HfNb12O29 (I-4m2), (001) slab; r2SCAN; surface energy 0.94 J/m2
Ag3Cu3P2S8 (P1); Boltzmann equation in r2SCAN; mean lattice thermal conductivity at 300 K by the Boltzmann equation in r2SCAN 0.60 W/(m K); lattice thermal conductivity in its worst direction at 300 K by the Boltzmann equation in r2SCAN 0.56 W/(m K); ratio of the best direction's lattice thermal conductivity to the worst's at 300 K by the Boltzmann equation in r2SCAN 1.16; mean width of the phonons, as a share of their frequency, at 300 K by the Boltzmann equation in r2SCAN 6.30 %; share of the lattice thermal conductivity that is tunnelling between modes at 300 K by the Boltzmann equation in r2SCAN 29.00 %
ScTh4O4S5 (I4/mmm); r2SCAN, for the best-conducting or the mean polarisation; photon energy at which transitions between bands give an ε2 of 1 for the best-conducting or the mean polarisation 2.88 eV; energy of the lowest plasmon for the best-conducting or the mean polarisation 1.03 eV
Pt2TiO6 (P4_2/mnm), temperature: 300; r2SCAN+U; lattice thermal conductivity in its best direction at 300 K by the Boltzmann equation in r2SCAN+U 36.24 W/(m K); mean lattice thermal conductivity with one isotope of each element at 300 K by the Boltzmann equation in r2SCAN+U 30.15 W/(m K); share of the heat-carrying phonons' scattering that is by four-phonon collisions at 300 K by the Boltzmann equation in r2SCAN+U 3.8 %; free path beyond which half of the heat is carried at 300 K by the Boltzmann equation in r2SCAN+U 85.3 nm; lattice thermal conductivity along a at 300 K by the Boltzmann equation in r2SCAN+U 26.64 W/(m K); lattice thermal conductivity along b at 300 K by the Boltzmann equation in r2SCAN+U 26.64 W/(m K)
molybdic anhydride (R3c); r2SCAN+U; net moment 0.00 μB/atom
Ca4SnTe5 (R-3m), (10-17) slab; r2SCAN+rVV10; surface energy 0.47 J/m2
Pr3Tm (Pm-3m); r2SCAN, Reuss's bound at 300 K; Reuss bulk modulus at 300 K by r2SCAN 32.8 GPa
LaNb3O8 (Amm2); r2SCAN, from the optical spectrum; plasma energy of the free electrons 3.30 eV